Simulation summary

Formula; Space group; System; Functional; Remark; Directionally averaged hole effective mass (harmonic mean) [mₑ]
Ba₂H₃NO₆; P-62m, no. 189; ε_[0001] = +1%, uniaxial; PBE+D4; doubtful; 1.638